Computed values

SrYScO4 (space group Pnma) / r²SCAN+rVV10 / net spin moment 0.0 μB per atom